| compound | symmetry | case | functional | remark | surface energy γ [J m⁻²] |
|---|---|---|---|---|---|
| FeIr2Rh | I4/mmm, #139 | (100) surface, 7.6 Å film | r2SCAN | - | 2.87 |
| Hf2TiNbN4 | R3m, #160 | (11-20) surface, 7.8 Å film | PBEsol | - | 2.82 |
| HfNiSi | R-3m, #166 | (10-11) surface, 7.0 Å film | HSE12s | doubtful: it includes the strain energy of another functional's geometry | 2.13 |
| Ti3VCN3 | R3m, #160 | (11-20) surface, 7.4 Å film | PET-OMAD-S (machine-learned potential) | - | 3.02 |
| Li2S | P63/mmc, #194 | (11-20) surface, 5.8 Å film | LAK | doubtful: it includes the strain energy of another functional's geometry | 0.55 |
| MgSnN2 | I-42d, #122 | (110) surface, 5.1 Å film | MACE-MPA-0+D3(BJ) (machine-learned potential) | - | 2.04 |
| Ga2NP | Cm, #8 | (010) surface, 3.5 Å film | HSE06 | - | 0.39 |
| FrKI2 | R-3m | (10-10) surface, 9.0 Å film | TM | doubtful: it includes the strain energy of another functional's geometry | 0.21 |